First-principles data

formula & symmetry & theory & RPBE Ead(NH) [eV] \\
\hline
CoNi₂Ta (112) & I4/mmm, No. 139 & RPBE & -0.70 \\